DFT results

Pbcn MgTe2O5 (010) deposited on Fd-3m Ge (111) / r2SCAN+rVV10 / W_sep: 0.812 J m-2 / shortest interatomic distance across the interface: 1.94 angstrom / dipole potential step across the interface: -0.384 eV
BN/PdS2 heterobilayer / r2SCAN+rVV10 with HSE06 band edges / conduction band offset Ec(top layer) − Ec(bottom layer): 2.88 eV
Pmmn Ag3Sn(100) on Fm-3m K2S(111) / r2SCAN+rVV10 with HSE06 band edges (remark: this method failed a lab check: a barrier's change between two metals on one substrate) / electron Schottky barrier: 1.84 eV / hole Schottky barrier: 1.52 eV
Fd-3m YPt2(100) on I41/a CaMoO4(001) / r2SCAN+rVV10 (remark: this method failed a lab check: work of separation) / W_sep: 1.67 J m-2
PtSSe/MoxW1−xTe2 (x = 0.75) heterobilayer / r2SCAN+rVV10 / interlayer binding energy per unit area: 15.8 meV/Å^2 / interlayer spacing: 3.69 angstrom / interlayer dipole step: 0.0534 eV
P6_3/mmc Ti2AlN (0001) deposited on P6_3/mmc AlTi4N3 (0001) / r2SCAN+rVV10 / W_sep: 5.43 J m-2 / shortest interatomic distance across the interface: 2.96 angstrom / work function of the film minus that of the substrate: -0.00799 eV
orthorhombic ZnAs / an estimate of the branch point (r2SCAN) / EBP − E_VBM: -0.12 eV
film of P-3m1 PtTe2 (0001) on P6_3/mmc MoS2 (0001) / r2SCAN+rVV10 with HSE06 band edges (remark: this method failed a lab check: a barrier's change between two metals on one substrate) / electron Schottky barrier: 0.442 eV / hole Schottky barrier: 1.00 eV
Fm-3m HfN (100) deposited on Pm-3m LaAlO3 (110) / r2SCAN+rVV10 (remark: this method failed a lab check: work of separation) / W_sep: 2.01 J m-2
Fm-3m CaS (100) deposited on Cmcm Ta3N5 (001) / r2SCAN+rVV10 / W_sep: 1.00 J m-2 / shortest interatomic distance across the interface: 2.42 angstrom / dipole potential step across the interface: -0.294 eV
P-4m2 AlGaAs2(100) [zincblende (110)] on Fd-3m La2Zr2O7(110), fit 2 / r2SCAN+rVV10 with HSE06 band edges / valence band offset Ev(film) − Ev(substrate): 3.34 eV / conduction band offset Ec(film) − Ec(substrate): -0.455 eV
I4_1/a CaZnF4 (001)/R-3m Bi2Te2S (0001) heterojunction / r2SCAN+rVV10 with HSE06 band edges / valence band offset Ev(film) − Ev(substrate): -5.00 eV / conduction band offset Ec(film) − Ec(substrate): 2.59 eV